{"compound": "InGaZnO4 with an amorphous structure", "system": "O atom (neighbours Ga at 1.88 Å (which has 4 O), In at 2.06 Å (5 O), In at 2.10 Å (5 O); 2.52 Å from the defect) at an O vacancy holding one H (charge -1; as H on metal; the missing O was bonded to 1 In, 1 Ga and 1 Zn; nearest metals In at 1.9 Å, Ga at 2.1 Å, Zn at 2.1 Å, Ga at 2.8 Å and Ga at 3.2 Å)", "method": "LAK on r²SCAN geometries", "remark": "such values missed their lab check; a learned potential made the glass; it may ionize in a larger cell; metals trap two of the electrons, and in HSE06 such forms are almost never as stable as charge +1", "C_Q(¹⁷O) [MHz]": 4.60, "quadrupole asymmetry parameter η": 0.30}